{"compound": "Ag2TeI4", "space_group": "I4/m", "system": "(100) surface, 12.0 Å film", "method": "N12-SX", "ionisation energy [eV]": 6.50}
{"compound": "Cu3AsS4", "space_group": "P-43m", "system": "Te substituting for S, 1 in 16", "method": "HSE06", "density of states within about 0.4 eV of the Fermi energy [states/eV per atom]": 0.146}
{"compound": "La2Y3ScTe6", "space_group": "P-1", "method": "r2SCAN", "a [Å]": 4.383, "unit-cell edge length b [Å]": 8.873, "c-axis length [Å]": 9.862}
{"compound": "Cu2AlS3", "space_group": "Cc", "system": "Ga substituting for Al, 1 in 6", "method": "PBEsol", "density of states within about 0.4 eV of the Fermi energy [states/eV per atom]": 0.483}
{"compound": "TaRuRh2", "space_group": "Cmcm", "method": "rVV10", "theoretical VBM–CBM gap [eV]": 0.00}
{"compound": "CrIr4", "system": "(110)-cut slab, ≈8-Å-thick layer, film plane {210} in the underlying cubic frame", "method": "r2SCAN", "density of states within about 0.2 eV of the Fermi energy [states/eV per atom]": 1.140, "degree of spin polarisation around E_F [%]": 21.83, "max. atomic spin moment m_s [Bohr magnetons]": 2.658}
{"compound": "CaPd4In2", "space_group": "I4/mcm", "method": "r2SCAN", "a [Å]": 7.999, "c-axis length [Å]": 8.603, "ρ_calc [g/cm³]": 8.392, "average nearest-neighbor distance [Å]": 2.752, "shortest nearest-neighbor distance [Å]": 2.686}
{"compound": "Pd7Ag5", "space_group": "Pmm2", "system": "Li substitutional on Pd (site 1 of 5), sublattice concentration 1/21", "method": "PBEsol", "substitution energy E_sub [eV]": -0.79}
{"compound": "Pd15AuSn4", "space_group": "P4/mmm", "system": "neutral missing Pd atom (site 1 of 6), cell size N_atoms = 40", "method": "r2SCAN", "density of states within about 0.4 eV of the Fermi energy [states/eV per atom]": 0.519}
{"compound": "Cs2Ga3", "space_group": "I4/mmm", "system": "(101) surface, 17.3 Å thin film", "method": "BEEF-vdW", "remark": "doubtful: it includes the strain energy of another functional's geometry", "surface energy γ [J/m^2]": 0.04}
{"compound": "Pb4SSeTe2", "space_group": "R-3m", "system": "neutral Se vacancy, 32-atom cell, from the pure elements", "method": "r2SCAN", "defect formation energy [eV]": 2.62}
{"compound": "ScAl5N6", "space_group": "P3m1", "system": "Ge substituting for Al (site 1 of 5), 1 in 20", "method": "r2SCAN", "net spin magnetization integrated over the cell [Bohr magnetons]": 1, "max. atomic spin moment m_s [Bohr magnetons]": 0.096}
{"compound": "UCu4Al8", "space_group": "I4/mmm", "system": "Fe substitutional on Cu, sublattice concentration 1/8", "method": "TM", "density of states within about 0.4 eV of the Fermi energy [states/eV per atom]": 0.500, "degree of spin polarisation around E_F [%]": 37.95, "net spin magnetization integrated over the cell [Bohr magnetons]": 5.026, "max. atomic spin moment m_s [Bohr magnetons]": 2.329}
{"compound": "AsP", "space_group": "P3m1", "system": "sheet, 4 layers", "method": "r2SCAN", "remark": "doubtful: the smearing may have much effect on the result", "E_vac − E_CBM [eV]": 5.39}
{"compound": "ScAuIn", "space_group": "P6_3/mmc", "system": "(11-20) surface, 9.5 Å thin film", "method": "r2SCAN+SOC", "electron work function [eV]": 4.22}
{"compound": "Zr4GaSnC2", "space_group": "P-6m2", "system": "(11-20) surface, 8.3 Å thin film", "method": "HSE06", "electron work function [eV]": 3.15}
{"compound": "SnW2MoS8", "space_group": "Pmm2", "system": "Sb substitutional on W (site 1 of 2), sublattice concentration 1/4", "method": "r2SCAN+D3(BJ)-ATM", "substitution energy E_sub [eV]": 3.93}
{"compound": "Mg2Cd4Te3Se3", "space_group": "P1", "method": "PBEsol", "electron effective mass [mₑ]": 0.10}
{"compound": "Ba2CoB2O6", "space_group": "C2/m", "system": "(100) surface, 12.5 Å thin film", "method": "TASK", "remark": "not the ground state", "ionisation energy [eV]": 2.34}
{"compound": "Tl2HgSiTe4", "space_group": "I-42m", "method": "HSE06", "remark": "doubtful: it includes the strain energy of another functional's geometry", "E_form [eV atom⁻¹]": -0.26}
{"compound": "ordered Ba0.5Sr0.5Se0.75Te0.25", "space_group": "I4/mmm", "method": "r2SCAN", "average volume per atom [Å3/atom]": 35.9}
{"compound": "ordered MoS0.5Se1.25Te0.25", "space_group": "Pm", "system": "neutral Se on the S site (site 2 of 2), cell size N_atoms = 24", "method": "vdW-DF3-opt2", "theoretical largest gap near E_F [eV]": 0.672, "theoretical energy gap between occupied and unoccupied states [eV]": 0.672}
{"compound": "orthorhombic Cu2GeSe3", "space_group": "Imm2", "system": "Te substituting for Se (next to 2 Cu and 2 Ge), 1 in 15", "method": "LDA", "density of states within about 0.4 eV of the Fermi energy [states/eV per atom]": 0.209}
{"compound": "InGa3Sb4", "space_group": "P3m1", "method": "r2SCAN", "a [Å]": 4.397, "c-axis length [Å]": 14.54}